* YSCl in Pmmn, orthorhombic: SevenNet-0+D3(BJ) (machine-learned potential) formation energy per atom -2.34 eV/atom
* Ga<sub>2</sub>HgCoSr in P4/mmm, tetragonal: SevenNet-0 (machine-learned potential) formation energy per atom -0.27 eV/atom
* CrNaRb<sub>2</sub>I<sub>6</sub> in P-3m1, trigonal: r²SCAN formation energy per atom -1.37 eV/atom
* SnNiLa in P-62m, hexagonal: GGA-PBEsol formation energy per atom -0.68 eV/atom
* Ta<sub>2</sub>ScYO<sub>8</sub> in I-4, tetragonal: r²SCAN formation energy per atom -3.50 eV/atom
* TiIrCuAl5 in P3m1: rev-vdW-DF2 (remark: doubtful: it includes the strain energy of another functional's geometry) formation energy per atom -0.44 eV/atom
* Fe2Pd3Pt2Ni in Pmm2: r2SCAN-L (remark: doubtful: it includes the strain energy of another functional's geometry) formation energy per atom -0.07 eV/atom
* MoCs<sub>3</sub>O<sub>3</sub>Cl<sub>3</sub> in R3, rhombohedral: TM (remark: doubtful: it includes the strain energy of another functional's geometry) formation energy per atom -1.98 eV/atom